wurtzite ZnO, Cr-for-Zn substitution, charge +2, spin 1, about C3v symmetry, nucleus: Zn with 4 O at 1.94 to 2.11 Å, 3.27 Å from the atom with the most spin, mean of 9 alike
functional: DD-PBE0 on HSE06 geometries
remark: the isotropic part lacks core polarization
isotropic ⁶⁷Zn hyperfine coupling a: 2.38 MHz
axial ⁶⁷Zn hyperfine coupling b (A∥ = a + 2b): 0.23 MHz